Calculated properties

- SiO2 on Si0.75Ge0.25(001) strained to Si, Si atom (bonded to 1 O at 1.66 Å and 3 Si at 2.36 to 2.42 Å; 0.8 Å into the Si0.75Ge0.25 from the interface) in a stack: HSE06 ΔSCF (remark: atoms' shifts narrowly missed their lab check; one small model of the interface; the alloy is an ordered stand-in; the frozen core made Si's shifts 12% too large in test molecules) Si 2p BE shift (reference: mean peak position inside the Si0.75Ge0.25) 0.99 eV
- aminated m-HfO2(001) slab carrying bridge-bonded NH2 (3.8 nm⁻²) and bridge-bonded OH (3.8 nm⁻²), inhibitor layer of aniline (bound by aniline + NH2* → C6H6N* + NH3), supercell area of 1.06 nm²: HSE06-D3(BJ)//r2SCAN+rVV10 (remark: r2SCAN+rVV10 missed its lab check on layers' densities and losses; the slab has a lower form) reaction energy per added molecule from 0 to 0.9 per nm² -0.16 eV, reaction energy per added molecule from 0.9 to 1.9 per nm² -0.25 eV, reaction energy per added molecule from 1.9 to 2.8 per nm² -0.26 eV, reaction energy per added molecule from 2.8 to 3.8 per nm² -0.37 eV
- removal of one hydrogen atom from an isolated WHCl molecule to leave WCl: r2SCAN-D4//ωB97X-D3(BJ) (remark: not checked against measurements) bond dissociation energy at 0 K 2.96 eV
- 2H-aluminium nitride, interstitial carbon atom (C_i), charge +3, spin 1/2, about C3v symmetry, nucleus: N with 1 C at 1.47 Å and 3 Al at 1.94 to 2.01 Å, 1.47 Å from the atom with the most spin, mean of 3 alike: DD-PBE0 on HSE06 geometries (remark: this charge is never the stable one; a lower, rearranged state exists) ¹⁴N isotropic hyperfine coupling constant 8.66 MHz, axial part b of the ¹⁴N hyperfine interaction (A∥ = a_iso + 2b) 4.96 MHz, e²Qq/h (¹⁴N) 3.42 MHz, local spin population from Voronoi analysis 0.090 electrons
- non-crystalline Ga2O3, 19 O atoms (those within 4 Å of the defect) at an O vacancy holding one H (charge -1; as H on metal; the missing O was bonded to 3 Ga; nearest metals Ga at 1.1 Å, Ga at 1.6 Å, Ga at 2.5 Å, Ga at 3.1 Å and Ga at 3.4 Å): r²SCAN (remark: not checked against measurements; a learned potential made the glass; metals trap two of the electrons, and in HSE06 such forms are almost never as stable as charge +1; without the cell's charged background, about 0.2 eV higher per unit of positive charge) mean O 1s binding energy shift in the initial-state approximation, relative to the same atoms without the defect -0.05 eV
- amorphous Si3N4 with surface densities of 4.3 NH2 and 4.3 NH per nm², reaction N-H* + HfCl4 → N-HfCl3* + HCl at a full inhibitor layer of acetic acid (bound by AcOH + NH2* → C2H3O2* + NH3; 4.3 per nm²), 1.16 nm² slab cell, gas phase at 10 Pa: transition-state theory on ωB97M-V//r2SCAN+rVV10 (remark: not checked against measurements; its edge-sharing tetrahedra may be unusually reactive; one patch of a glass that a learned potential made; the slab has a lower form; with estimated vibrations) log10 of the net turnover frequency in s⁻¹ at 150 °C, neglecting competing reactions -13.6, log10 of the net turnover frequency in s⁻¹ at 250 °C, neglecting competing reactions -8.5, log10 of the net turnover frequency in s⁻¹ at 350 °C, neglecting competing reactions -5.1
- non-resonant production of the Sr⁺/S⁻ ion pair by electron impact on gaseous SrS: r2SCAN-D4//ωB97X-D3(BJ) (remark: not checked against measurements) thermochemical reaction threshold ΔE(0 K) 7.31 eV
- wurtzite AlN co-doped with Sr (4.17% of cation sites) and Hf (4.17% of cation sites), relaxed lattice parameters and positions (zero stress), one Al44Sr2Hf2N48 SQS, no configurational averaging: r2SCAN+rVV10 average Bader charge of Al 2.50 e, average Bader charge of Sr 1.40 e, average Bader charge of Hf 2.35 e, average Bader charge of N -2.44 e
- the gas-phase dissociation GeH2(NHMe2) → GeH2 + HNMe2: CCSD(T)//ωB97X-D3(BJ) (remark: not checked against measurements) bond dissociation energy at 0 K 1.22 eV
- Al in Fm-3m, S on Al's site at the top of the slip by 1/6[11-2] on (111): RPBE on r2SCAN geometries (remark: not checked against measurements; a lower structure may be missing) segregation energy at the site closest to the fault plane (negative = bound) -0.241 eV
- carborundum (SiC) in F-43m, No. 216, sheared along [-1-12] on (111), cell otherwise free to relax: r²SCAN strain energy at 1.4% shear strain 1.1 meV/atom, strain energy at 3.5% shear strain 6.8 meV/atom, strain energy at 7% shear strain 28.0 meV/atom, strain energy at 10.5% shear strain 64.8 meV/atom, strain energy at 14% shear strain 118.2 meV/atom, strain energy at 17.5% shear strain 188.7 meV/atom
- Cu in Fm-3m, solute Si on the (111) surface, unreconstructed, with the A step (close-packed, with a square microfacet), on the vicinal (557) surface with terraces 12.4 Å wide, one Si per 7.6 Å of step, with Si as an adatom on the terrace, in an fcc hollow: GGA-PBEsol (remark: not checked against measurements; on a coarse k-mesh) relative energy (lowest-energy terrace adatom site set to zero) 0.00 eV
- otherwise H-terminated Si(001)-2×1, band of the symmetric Ge-H stretch of GeH3 bonded to Ge (one mode per cell) at the reacting site after the step GeH4(g) → GeH3* + H* (at the two atoms of one dimer (bare Si and bare Ge)), simulation cell of 2.4 nm²: rev-vdW-DF2 (remark: the product may have lower forms) mean bond distance of the stretching bonds 1.542 Å
- gas-phase dissociative electron attachment e⁻ + SiF3(OiPr) → SiF3⁻ + OiPr: r2SCAN-D4//ωB97X-D3(BJ) (remark: not checked against measurements) thermochemical reaction threshold ΔE(0 K) 2.99 eV
- aluminum–germanium neutral-atom pair in isolation, lowest electronic state obtained, classical binary collision, repulsive part of the potential only, aluminum on germanium at rest, incident energy in the lab frame: scalar-relativistic r2SCAN (remark: not checked against measurements) nuclear contribution to the stopping cross section at 137 eV 167 eV Å², nuclear contribution to the stopping cross section at 411 eV 292 eV Å², nuclear contribution to the stopping cross section at 1371 eV 490 eV Å², nuclear contribution to the stopping cross section at 4114 eV 676 eV Å²
- otherwise H-covered Ge(001)-2×1, reaction PH2C(CH3)3(g) → PHC(CH3)3* + H* (dissociative adsorption) at the two atoms of one dimer (bare Ge and bare Ge), 2.56 nm² cell: transition-state theory on rev-vdW-DF2//r2SCAN+rVV10 (remark: r2SCAN+rVV10 missed its lab check on barriers) log10 of the rate coefficient in s⁻¹ for crossing the barrier out of the adsorbed state at 300 °C 6.2, log10 of the rate coefficient in s⁻¹ for crossing the barrier out of the adsorbed state at 400 °C 7.2, log10 of the rate coefficient in s⁻¹ for crossing the barrier out of the adsorbed state at 500 °C 7.9